Calculated properties

- low-density amorphous InGaZnO4 (4.75 g/cm³), metal with the most spin at an O vacancy holding one H (charge 0; with one electron trapped on metals): r2SCAN meta-GGA (remark: not checked against measurements; a learned potential made the glass; this method's Ga and In couplings were 30 to 70% too small in two measured radicals; the isotropic part lacks core polarization; such forms are almost never the stable ones; most sites may ionize in a larger cell) isotropic ⁶⁹Ga hyperfine coupling (mean over 5 sites where that is Ga) 2512 MHz, isotropic ⁶⁹Ga hyperfine coupling (lowest of 5 sites where that is Ga) 1666 MHz, isotropic ⁶⁹Ga hyperfine coupling (highest of 5 sites where that is Ga) 4288 MHz, scatter (1σ) of the isotropic ⁶⁹Ga hyperfine coupling (over 5 sites where that is Ga) 1045 MHz